{"compound": "Ga2Al2BAs5", "space_group": "R3m", "system": "neutral B-on-Ga antisite (site 1 of 2), 40-atom simulation cell", "method": "DFT (LDA)", "calculated energy separation between the highest filled and lowest empty states [eV]": 0.179}
{"compound": "(11-20)-oriented SrMgZn2Si2 surface", "space_group": "P-3m1", "system": "t_film = 6.3 Å", "method": "hybrid DFT (HSE06)", "calculated energy gap [eV]": 0.00}
{"compound": "AuCuIn", "space_group": "I4/mmm", "method": "DFT (r2SCAN)", "E_f [eV/atom]": -0.14}
{"compound": "WRu2Si", "system": "thin (110)-oriented layer, film thickness ~8 Å, plane indexed on the ordered lattice, Fe replacing the outermost Ru atoms", "method": "hybrid DFT (HSE06)", "remark": "doubtful", "work function φ [eV]": 4.37}
{"compound": "Sn2Si3", "space_group": "Cm", "system": "neutral Sn vacancy (site 1 of 4), 30-atom cell, Si-rich", "method": "hybrid DFT (HSE06)", "remark": "doubtful: it includes the strain energy of another functional's geometry", "ΔEf [eV]": 1.73}
{"compound": "Ca3PdCu", "system": "thin (010)-oriented layer, with a thickness of about 8 Å, orientation given in the ordered crystal's own axes", "method": "DFT-PBEsol", "work function φ [eV]": 2.98}
{"compound": "Pd4In3", "space_group": "R-3", "system": "Al-for-In substitution, 1 in every 12 substituted", "method": "DFT (r2SCAN)", "lattice parameter c [Å]": 5.584, "average bond length at the dopant site (14 nearest neighbors) [Å]": 2.928, "volume change per atom [%]": -1.271}
{"compound": "Mg4Rh5Zn", "space_group": "P4/mmm", "system": "(110) surface, 8.7 Å film", "method": "DFT-PBEsol", "DOS near EF (about ±0.2 eV) [states/eV per atom]": 0.973}